Computed values

PBEsol run on indium gallium scandium nitride In₂Ga₃Sc₃N₈ (Pm) finished: direction-averaged hole mass m_h (harmonic mean) = 0.811 m_0